Computed values

bare, unpassivated (-111) surface of the monoclinic polymorph of ZrO2, surface Zr atom (bonded to 5 O, and to I of the adsorbate; 0.8 Å below the adsorbate-free surface's top heavy atom) beside reacted TiI4 (split into I3Ti (on O and Zr) and I (on Zr)), adsorbed at a surface density of 0.75 × 10¹⁴ per cm²; PBEsol ΔSCF on r²SCAN+rVV10 geometries (remark: its lab check passed, but had no case like this; other products may be lower; less sure for a transition metal in a compound); Zr 3d5/2 binding energy shift relative to the substrate peak: -0.16 eV
reaction RhCl(CO)2* + H* → Rh(CO)2* + HCl* on Si-terminated MnP-type RhSi(011) (axes b < a < c) precovered with 12.6 H per nm², surface cell area 1.58 nm²; RPBE//rev-vdW-DF2; E_TS(covered) − E_TS(clean), both relative to the gas phase: 1.65 eV
rhombohedral LaAlO3 in R-3c, Mg on Al's site next to a vacancy of Al, charge -2, atom: Mg with 5 O at 1.94 to 1.99 Å, part of the defect; r2SCAN; ground-state q_Bader(Mg): 1.65 e
Ge(001)-2×1 surface without adsorbates, band of the Ge-H stretch of GeH bonded to three Ge (one mode per cell) at the reacting site after the step GeH4(g) → GeH3* + H* (at the two atoms of one dimer (bare Ge and bare Ge)), cell area 2.6 nm²; r²SCAN+rVV10 (remark: the product may have lower forms); average length of the stretching bonds: 1.545 Å; Cartesian interatomic force constant along the bond: 14.8 eV/Å²